Crystal & Space group & Method & Remark & Energy of mixing from CuIrS2 and CuCoS2 in the P21/m structure [meV/atom] \\
\hline
Cu$_{2}$CoIrS$_{4}$ & Pm & LDA & doubtful: it includes the strain energy of another functional's geometry & 14.44 \\